| Crystal | Space group | Method | Remark | Electron band mass [mₑ] |
|---|---|---|---|---|
| CdHgSe4Zn2 | P3m1 | TM | - | 0.06 |
| ZnMg3SeTe3 | Pmm2 | GGA-PBEsol | - | 0.17 |
| GeK2MgS3Se | Cm | GGA-PBEsol | - | 0.63 |
| MgSnF6 (magnesium hexafluorostannate) | Fm-3m | PBEsol+D3(BJ)-ATM | - | 0.61 |
| RbZnGaBr6 | P312 | r2SCAN meta-GGA | - | 0.70 |
| As3Cd3SSc3Se2 | Cm | r2SCAN meta-GGA | - | 0.23 |
| AlLuO8Ta2 | Imm2 | HSE06 hybrid DFT | - | 0.88 |
| Na3AuTe2 | R-3c | r2SCAN meta-GGA | - | 0.32 |
| Ge4NiPt3Ti4 | P-43m | DFT-LDA | - | 1.23 |
| Pb4SSe2Te | C2/m | HISS | doubtful | 0.15 |
| Ba2AlNbO6 (barium aluminum niobate) | Fm-3m | r2SCAN meta-GGA | doubtful | 1.08 |
| MgNa2SnTe4 | I-4 | HISS+SOC | doubtful: it relaxed to a cell whose proportions differ from the given one's by over 8% | 0.76 |
| Be2S5SnZn2 | Imm2 | r2SCAN meta-GGA | - | 0.44 |
| Al3InMg2O8 | Cm | optPBE-vdW | - | 0.41 |
| Pb2Ge2SeSTe2 | Pm | N12 | - | 0.31 |
| K2Na2SeTe | P4mm | LAK | - | 0.27 |
| Cs3La3S3SeTe2 | Cm | BEEF-vdW | doubtful | 0.74 |
| MgSe2Te2Zn3 | P3m1 | GGA-PBEsol | - | 0.10 |
| Al2GaN2Sb | P21 | r2SCAN meta-GGA | - | 0.28 |
| HfO3Sn | P21/m | r2SCAN meta-GGA | - | 1.03 |
| Cs2CdO2 | I4/mmm | GGA-PBEsol | - | 0.63 |
| CsMgSb | P4/nmm | r2SCAN meta-GGA | - | 0.31 |
| NiO2Zn | Pmmm | GGA-PBEsol | - | 1.07 |
| Pb3S4Zn | C2/m | PBEsol+U | - | 0.22 |
| Hf3Sn2S5Se5 | P3m1 | r2SCAN+rVV10 | - | 0.44 |
| Ag2S3SeSiSr | P1 | GGA-PBEsol | - | 0.24 |
| Ba6S2SeTe3 | C2 | GGA-PBEsol | doubtful | 0.41 |
| CsMg2NaSb2 | P-3m1 | LAK | - | 0.32 |
| Ra2Rb2S3 | C2/m | GGA-PBEsol | - | 0.37 |
| Cu2AlBSe4 | I-4 | HSEsol | - | 0.40 |
| AsO8VY2 | I-4m2 | mBEEF | - | 2.33 |
| KSeO2Cl | P21/m | GGA-PBEsol | doubtful | 0.49 |